{"formula": "bixbyite In2O3", "sg": "Ia-3", "case": "titanium-for-indium substitution neighboring interstitial oxygen, charge +2, spin 1/2, on the In site with 6 O at a mean 2.19 Å, about C1 symmetry, nucleus: O with 1 O at 1.31 Å, 1 Ti at 2.09 Å and 1 In at 2.29 Å, 1.31 Å from the atom with the most spin", "xc": "HSE06", "isotropic ¹⁷O hyperfine coupling a [MHz]": -37.7, "axial ¹⁷O hyperfine coupling b (A∥ = a + 2b) [MHz]": -74.2, "quadrupole coupling eQVzz/h of ¹⁷O [MHz]": -13.7, "field-gradient asymmetry η": 0.67, "net spin on the atom (in its Voronoi cell) [electrons]": 0.416, "net s spin on the atom (in its PAW sphere) [electrons]": 0.007}